Task: estimate the HSE06-D3(BJ)//r2SCAN+rVV10 with a ωB97M-V cluster correction result for the etch step (*O)Si(OH)3 + H2O(g) → *OH + Si(OH)4(g) (H2O breaking the last Si-O back bond, with a neighbouring group of the surface as the proton's relay; once the site has reacted with 2 H2O) on amorphous SiO2 with a surface OH density of 4.1 nm⁻² (at the Si that starts bonded to O at 1.62, O at 1.63, O at 1.63 and O at 1.63 Å, whose 1.63 Å bond breaks, 1.45 nm² cell) (remark: r2SCAN+rVV10 missed its lab check on barriers; one patch of a glass that a learned potential made; one site of one small amorphous model; the surface is metastable, as it has a lower form).
Answer: activation energy from the adsorbed state 1.84 eV, energy of the transition state with respect to the infinitely separated reactants 1.15 eV and reverse barrier height measured from the adsorbed product state 1.27 eV

Task: estimate the transition-state theory on RPBE with PBEsol's prefactor result for one Rh adatom on Rh(111) with substitutional Ni at x = 0.25 in the first atomic layer (remark: not checked against measurements; the program warned about an electronic state; functionals disagree on its spin; the added element's arrangement is assumed).
Answer: jump rate per path along the easiest diffusion direction at 25 °C 2.3e+09 s⁻¹, jump rate per path along the easiest diffusion direction at 100 °C 9.4e+09 s⁻¹, jump rate per path along the easiest diffusion direction at 250 °C 4.8e+10 s⁻¹ and jump rate per path along the easiest diffusion direction at 400 °C 1.2e+11 s⁻¹

Task: estimate the RPBE on rescaled rev-vdW-DF2 geometries result for Mg_Si in NiSi(111) (Ni/Si-terminated, site depth 2.5 Å) (axes b < a < c) (remark: the same calculation in rev-vdW-DF2 missed its lab check on pure metals).
Answer: reaction energy ΔE for host + Mg(s) → Mg-substituted host + Si(s) 0.63 eV and E_segr from a like site at 4.9 Å depth to this site (negative if exothermic) 0.02 eV

Q: What does PBE0-D3(BJ)/SMD//B3LYP-D4 give for the aqueous cleavage of the Si-N bond of Si(NH2)2-NH in the ring Si(NH2)2NH(SiH2NH)2 (a cluster model of silicon nitride) by HF with H3O⁺ (3 further explicit waters, etchant at 1 mol/L, its parts already together, associative path) (remark: this method missed its lab check)?
A: The ΔG_RC relative to isolated reactants (T = 25 °C) is -36.5 kJ mol⁻¹, the Gibbs free energy of the first transition state (Si-F bond formation) relative to the separated reactants at 25 °C is -15.7 kJ mol⁻¹, the ΔG of the first intermediate (adduct) vs. separated reactants at 25 °C is -83.0 kJ mol⁻¹, the G(TS2) − ΣG(isolated reactants) for the Si–O bond-forming step at 25 °C is -59.3 kJ mol⁻¹, the Gibbs free energy of the second intermediate (adduct) relative to the separated reactants at 25 °C is -78.7 kJ mol⁻¹ and the relative free energy of TS3 (2 H transfers, 25 °C, isolated reactants = 0) is -62.2 kJ mol⁻¹.

Q: What does PBEsol on r2SCAN geometries give for W replacing Nb (W_Nb) in NbC (#225) (remark: not checked against measurements; the ideal crystal is unstable in this method)?
A: The defect formation energy of dissolved W, chemical potentials fixed by bulk W and bulk Nb is 1.54 eV.

Task: estimate the harmonic transition-state theory on RPBE//rev-vdW-DF2 result for the reaction TiI4* + Si* → TiI3* + SiI* on Si-terminated C49-TiSi2(021) (axes a < c < b) (remark: the surface itself rearranges).
Answer: log10 of the forward reaction rate per site in s⁻¹ at unit coverages and 200 °C 11.0, log10 of the forward reaction rate per site in s⁻¹ at unit coverages and 300 °C 11.2, log10 of the forward reaction rate per site in s⁻¹ at unit coverages and 400 °C 11.4 and log10 of the backward rate constant in site⁻¹ s⁻¹ at 300 °C and unit coverages 6.2

Q: What does rev-vdW-DF2//r2SCAN+rVV10 give for iPrOH adsorbed on a free monolayer of WSe2 (coverage 0.66 per nm², intact) (remark: not checked against measurements)?
A: The adsorption energy, defined as E(adsorbate/surface) − E(surface) − E(free adsorbate) is -0.30 eV.

Q: What does optB88-vdW//r2SCAN+rVV10 give for the reaction [C6H17N2Si]* + RuCp2 → C5H5* + [C6H17N2Si]Ru(C5H5)* (RuCp2 = bis(cyclopentadienyl)ruthenium) at a full inhibitor layer of bis(dimethylamino)dimethylsilane (bound by SiMe2(NMe2)2 → SiC6H17N2* + ½ H2; 1.9 per nm²), less one molecule per cell, on clean Ru(0001) surface (1.57 nm² cell) (remark: not checked against measurements; from a constrained structure, not a true saddle)?
A: The energy of the transition state with respect to the separated reactants is 0.63 eV and the activation barrier from the adsorbed state is 1.79 eV.

Q: What does HSE06 on r2SCAN geometries give for a Ga atom (neighbours O at 1.85, 1.86, 1.89, 1.95 and 2.31 Å; nearest metal Ga at 2.96 Å; 2.68 Å from the defect) at interstitial H (charge 0; as unbonded H; nearest metals Ga at 2.4 Å, Ga at 2.4 Å, Ga at 2.5 Å, Ga at 2.7 Å and Ga at 3.0 Å) in non-crystalline Ga2O3 (remark: a learned potential made the glass; this method's Ga and In couplings were 30 to 70% too small in two measured radicals; the isotropic part lacks core polarization; this form is never the stable one in HSE06)?
A: The Fermi contact term of the ⁶⁹Ga nucleus is -24.3 MHz, the smallest-magnitude principal component of the ⁶⁹Ga HFC tensor is -23.8 MHz, the intermediate-magnitude principal component of the gallium-69 hyperfine interaction is -24.3 MHz and the largest-magnitude principal value of the ⁶⁹Ga hyperfine tensor is -24.9 MHz.

Q: What does ωB97M-V/SMD//B3LYP-D4 with no outer waters give for [Cu(C3H2O4)2(H2O)]³⁻(aq) (T-shaped, singlet, ligand bound by 2 carboxyl O; ligand, in any protonation state: malonate)?
A: The HOMO eigenvalue is -8.153 eV, the lowest unoccupied molecular orbital (LUMO) energy (state may be diffuse) is 0.922 eV, the ΔG_solv (implicit solvent) is -1499.5 kJ mol⁻¹ and the dipole moment (origin at the center of mass) is 11.78 D.

Q: What does ωB97M-V/SMD//B3LYP-D4 with 12 explicit outer waters give for the aqueous equilibrium [Ga(H2O)6]³⁺ + P2O7⁴⁻ ⇌ [Ga(HP2O7)(OH)(H2O)3]⁻ + 2 H2O (ligand, in any protonation state: pyrophosphate) (remark: this method missed its lab check; the method's mean absolute error on like measurements is 1.8 log units)?
A: The log₁₀ K_bind (25 °C) is 15.3 and the standard molar Gibbs energy of reaction at 25 °C is -87.4 kJ mol⁻¹.

Q: What does B3LYP-D4/C-PCM give for the second transition state in the aqueous oxidation of the Ge-Si bond of GeH2(SiH3)-SiH3 (a cluster model of SiGe) by H2O2 (3 further explicit waters, etchant at 1 mol/L, multistep oxidation; at this point: Ge-O forms, Ge-Si breaks, O-O breaks and 2 H transfers)?
A: The Ge(central)–Si(leaving) bond length is 2.578 Å, the abs(ν_imag) is 318 1/cm, the interatomic distance r(Ge-O) for the developing bond is 2.695 Å and the forming bond–leaving group bond angle is 39 °.

Task: estimate the r2SCAN+rVV10 result for wurtzite-structure ZnO with 2.08% cation-site occupancy by titanium and 2.08% charge-compensating metal-site vacancies (stress-free, one quasi-random Zn46TiO48 cell) (remark: this method missed its lab check).
Answer: high-frequency dielectric constant perpendicular to the c axis 4.33 and high-frequency relative permittivity ε_∞ along c 4.40

Task: estimate the rev-vdW-DF2 result for SiHCH3 adsorbed on Si-terminated tetragonal WSi2(112) (remark: this method missed its lab check).
Answer: E_f [CH4(g)/SiH4(g)/H2(g) reference] -0.51 eV

Q: What does transition-state theory on optB88-vdW//r2SCAN+rVV10 give for WCl5 adsorbed on a full inhibitor layer of acetic acid (bound by AcOH + NH2* → C2H3O2* + NH3; 4.3 per nm²), less one molecule per cell, on amorphous Si3N4 surface with 4.3 NH2 nm⁻² and 4.3 NH nm⁻² (1.16 nm² cell) (remark: not checked against measurements; one patch of a glass that a learned potential made; the slab has a lower form; with estimated vibrations)?
A: The molecular desorption activation energy from the local Arrhenius slope at 400 °C is 1.33 eV, the log10 of the rate coefficient for molecular desorption in s⁻¹ at 250 °C is 5.3, the log10 of the rate coefficient for molecular desorption in s⁻¹ at 400 °C is 8.2 and the log10 of the rate coefficient for molecular desorption in s⁻¹ at 550 °C is 10.0.

Task: estimate the r2SCAN+rVV10 result for the etch step COF2(g) → COF (on 1 O and 1 Zr) + F (on 1 Zr) (COF2 breaking its C-F bond) on adsorbate-free monoclinic ZrO2(-111) (1.33 nm² cell) (remark: not checked against measurements; no saddle was found; the barrier from the intact adsorbed state is unknown).
Answer: activation energy relative to the start of the reaction path 0.00 eV

Q: What does DFT-r2SCAN give for Ge (#227) (in tension along [100], other stresses relaxed)?
A: The strain energy at 15% tensile strain is 155.3 meV atom⁻¹, the strain energy at 17.5% tensile strain is 205.1 meV atom⁻¹, the strain energy at 20% tensile strain is 259.0 meV atom⁻¹, the strain energy at 22.5% tensile strain is 315.9 meV atom⁻¹, the strain energy at 25% tensile strain is 375.0 meV atom⁻¹ and the strain energy at 27.5% tensile strain is 434.6 meV atom⁻¹.

Task: estimate the r2SCAN+rVV10 result for the reaction Hf(NMe2)4 → C8H23HfN4* + H* (by C-H scission; Hf(NMe2)4 = tetrakis(dimethylamido)hafnium) at a full inhibitor layer of HCOOH (bound by HCOOH → CHO2* + ½ H2; 6.7 per nm²) on clean Cu(111) surface (1.48 nm² cell) (remark: not checked against measurements; the inhibitors move aside, over an unknown barrier).
Answer: reaction energy from the separated reactants to the adsorbed products -1.21 eV

Task: estimate the ωB97M-V//PBE0-D3(BJ) result for the gas-phase reaction As(OtBu)3 → As(OH)(OtBu)2 + Me2C=CH2 (remark: not checked against measurements).
Answer: enthalpy of activation, ΔH‡, at T = 298 K for one step 218.7 kJ mol⁻¹, one-step Gibbs energy of the transition state relative to the reactants at 298 K and 1 bar 213 kJ mol⁻¹, one-step Gibbs energy of the transition state relative to the reactants at 500 K and 1 bar 210 kJ mol⁻¹ and one-step Gibbs energy of the transition state relative to the reactants at 700 K and 1 bar 207 kJ mol⁻¹

Q: What does PBE0-D3(BJ)//ωB97X-D3(BJ) give for the reaction BHI(g) → BH(g) + I(g) (remark: not checked against measurements)?
A: The bond strength (BDE, 0 K) is 3.20 eV.

Task: estimate the RPBE on rescaled r2SCAN geometries result for a freestanding [0001]-oriented nanowire, 0.79 nm in diameter, of Pd2Si (#189) (12 atoms per repeat, as Pd8Si4) (remark: this method missed its lab check on elements' work functions).
Answer: workfunction ϕ 4.43 eV

Q: What does ωB97M-V/SMD//B3LYP-D4 give for the aqueous cleavage of the Si-O bond of Si(OH)3-OSi(OH)F2 (a cluster model of SiO2) by HF with H3O⁺ (3 further explicit waters, etchant at 1 mol/L, its parts already together, associative path) (remark: this method missed its lab check)?
A: The ΔE_elec of the reactant complex vs. separated reactants is -54.0 kJ mol⁻¹, the electronic energy ΔE of transition state 1 (2 hydrogen transfers and Si–F bond formation) referenced to the free reactants is -23.4 kJ mol⁻¹, the electronic energy of the first intermediate (adduct) relative to the separated reactants is -76.1 kJ mol⁻¹, the second-step (H transfer) transition-state electronic energy relative to the reactants at infinite separation is -58.0 kJ mol⁻¹, the INT2 (adduct) electronic energy relative to infinitely separated reactants is -57.3 kJ mol⁻¹ and the third-transition-state electronic energy ΔE measured from the isolated reactants (Si–O bond scission accompanied by H transfer) is -41.8 kJ mol⁻¹.

Q: What does HSE06 on r2SCAN geometries give for an O atom (bonded to 2 In and 2 Zn; 3.19 Å from the defect) at an O vacancy holding one H (charge -1; as H on metal; the missing O was bonded to 3 In and 1 Zn; nearest metals In at 1.7 Å, In at 2.1 Å, In at 2.5 Å, In at 2.7 Å and Zn at 3.7 Å) in amorphous In-Ga-Zn oxide (In:Ga:Zn = 3:1:2) (remark: such values missed their lab check; a learned potential made the glass; it may ionize in a larger cell; metals trap two of the electrons, and in HSE06 such forms are almost never as stable as charge +1)?
A: The nuclear quadrupole coupling constant C_Q of ¹⁷O is -1.61 MHz.

Q: What does CCSD(T)//ωB97X-D3(BJ) give for the gas-phase dissociative ionization e⁻ + Zn(allyl)Me → Zn(allyl) + CH3⁺ + 2 e⁻ (remark: not checked against measurements)?
A: The thermochemical threshold at 0 K is 12.93 eV.

Q: What does DFT-r2SCAN give for the β polymorph of Ga2O3 (C2/m) with 6.3×10²⁰ hydrogen atoms per cm³ in place of 1.11% of its oxygen atoms (periodic array of neutral dopants, site beside 3 Ga (1 of them tetrahedral), at the undoped r2SCAN lattice, site symmetry m, no spin-orbit coupling) (remark: not checked against measurements; another form is close in energy, and other methods may prefer it)?
A: The Fermi level relative to the conduction band minimum is 0.780 eV.

Q: What does HSE06 ΔSCF on r2SCAN+rVV10 geometries give for an O atom (bonded to Ru; one of 2 alike) of intact adsorbed RuO4 on H-terminated Si(111) (one H per top-layer Si atom) (coverage 0.87 per nm²) (remark: not checked against measurements; at best metastable, as a reacted form is lower; a bond of the surface opens; less sure, as electrons probably drifted into a level that the hole pulls down)?
A: The E_B(O 1s) − E_B(O 1s, O bonded to Ru in RuO4 gas) is -4.37 eV.

Q: What does RPBE give for Pb at the Σ9 (221)[1-10] symmetric tilt grain boundary in fcc Al (one solute atom per 0.96 nm²) (remark: the same calculation in r2SCAN missed its lab check)?
A: The E_seg at the most favorable segregation site, relative to a substitutional site in bulk Al (negative if bound) is -0.67 eV.

Task: estimate the r2SCAN ΔSCF on HSE06 geometries result for an N atom (bonded to 2 Si at 1.63 to 1.64 Å with an angle of 153°; 0.0 Å from the defect's centre; 4.5 Å into the amorphous Si2N2O from the interface) at an N dangling bond (backed by two Si) (charge -1; 4.5 Å into the amorphous Si2N2O from the interface) in a stack of Si2N2O on (001) silicon (remark: atoms' shifts narrowly missed their lab check; one small model of the interface).
Answer: core-level shift (CLS) of N 1s from its mean binding energy inside the pristine (defect-free) amorphous Si2N2O -2.65 eV

Task: estimate the LAK ΔSCF on r2SCAN geometries result for an O atom (of a hydroxyl; neighbours Ga at 1.95 Å (which has 4 O), Zn at 2.19 Å (4 O), In at 2.39 Å (6 O); H at 0.972 Å; 0.97 Å from the defect) at interstitial H (charge -1; as a hydroxyl; nearest metals In at 2.5 Å, Ga at 2.5 Å, Ga at 2.6 Å, Zn at 2.6 Å and In at 3.1 Å) in low-density non-crystalline InGaZnO4 (mass density 5.53 g/cm³) (remark: a learned potential made the glass; metals trap two of the electrons, and in HSE06 such forms are almost never as stable as charge +1; includes a lasting rearrangement of the glass; without the cell's charged background, about 0.2 eV higher per unit of positive charge).
Answer: O 1s binding energy relative to the average for oxygen in the defect-free film 1.94 eV

Task: estimate the optB88-vdW//rev-vdW-DF2 result for the reaction Mo((CH3)3CN)2(C2H4)Cl* → Mo((CH3)3CN)2Cl* + C2H4* on Mo(110) (remark: the same calculation in rev-vdW-DF2 missed its lab check).
Answer: activation barrier relative to the adsorbed reactant 0.18 eV

Q: What does r2SCAN-D4//ωB97X-D3(BJ) give for the protonolysis reaction SiH2Cl2(g) + HCl(g) → SiHCl3(g) + H2(g)?
A: The H(products) − H(reactants) at 298 K is -88.2 kJ mol⁻¹.

Task: estimate the rev-vdW-DF2 with spin-orbit coupling result for a 3-layer stack of H-MoTe2 in AbA BcB CaC stacking (sites lettered from the bottom, anions in capitals, doped by two symmetric gates, carriers at 300 K, atoms held fixed, steps are vacuum above minus below, each extrapolated to the plane midway between the outermost atoms) (remark: the same calculation in r2SCAN+rVV10 missed its lab check).
Answer: electrostatic potential difference across the stack at an electron concentration of 3×10¹³ cm⁻² -47.0 mV